DFT results

[r2SCAN+U] BaCuCm2O5 in P4/mbm, No. 127: formation energy = -2.87 eV per atom
[DFT (r2SCAN)] La2TiCuAs2O2 in P-4m2, No. 115: formation energy = -2.18 eV per atom
[DFT (r2SCAN)] La9B3C6I5 in Pmmn, No. 59: formation energy = -0.96 eV per atom
[DFT (r2SCAN)] PdAg2Au2 in P-1, No. 2: formation energy = -0.10 eV per atom
[r2SCAN+U] K2TiF5 in Pnma, No. 62: formation energy = -3.42 eV per atom
[r2SCAN+rVV10] Ge2AsTe4 in C2/m, No. 12: formation energy = 0.04 eV per atom
[r2SCAN+rVV10] C12H16N2O12 in P-1: formation energy = -0.65 eV per atom
[r2SCAN+rVV10] Tl3MnHf2Se6 in C2/m, No. 12: formation energy = -1.03 eV per atom
[r2SCAN+rVV10] TlPO2F2 in Cmcm, No. 63: formation energy = -2.30 eV per atom
[DFT (r2SCAN)] double perovskite Ca2MgIrO6: formation energy = -2.32 eV per atom
[DFT (r2SCAN)] SrMnCuGe2 in I-4m2, No. 119: formation energy = -0.45 eV per atom
[r2SCAN+rVV10] C14H4N4F6 in P-1, No. 2: formation energy = -0.45 eV per atom
[r2SCAN+rVV10] Na5AuSe12 in P21, No. 4: formation energy = -0.59 eV per atom
[DFT (r2SCAN)] LiBaF4 in P-1, No. 2: formation energy = -3.09 eV per atom
[DFT (r2SCAN)] Er4Rh7Sb6 in Im-3m: formation energy = -0.96 eV per atom
[DFT (r2SCAN)] Dy6SbO12 in R-3: formation energy = -3.42 eV per atom
[DFT (r2SCAN)] YPdAs in P63mc: formation energy = -1.29 eV per atom
[DFT (r2SCAN)] TiV3Pd12 in P4/mmm, No. 123: formation energy = -0.37 eV per atom
[DFT (r2SCAN)] MgNiPt2 in I4/mmm: formation energy = -0.50 eV per atom
[DFT (r2SCAN)] TiW2B2 in P4/mbm: formation energy = -0.60 eV per atom
[r2SCAN+U] LiPuO4 in P21/c, No. 14: formation energy = -2.30 eV per atom
[DFT (r2SCAN)] V2Te3 in P-1, No. 2: formation energy = -0.57 eV per atom
[r2SCAN+rVV10] Cs4AsF in C2/c, No. 15: formation energy = -1.21 eV per atom
[DFT (r2SCAN)] Na2BaCeF8 in I-4m2, No. 119: formation energy = -3.72 eV per atom